W2N3I3 (space group Pm)
functional: r2SCAN+rVV10
E_f: -0.2 eV atom⁻¹